Simulation summary

When Ti_Al^{×} in AlCuIrTi in No. 216 (32-atom cell, from the pure elements) is calculated with HSE06 hybrid DFT (remark: doubtful: it includes the strain energy of another functional's geometry), the formation enthalpy is 0.48 eV.